1. LaLuAl2O6 [P-3m1, #164]: r²SCAN (remark: doubtful: it includes the strain energy of another functional's geometry) enthalpy of formation -3.45 eV/atom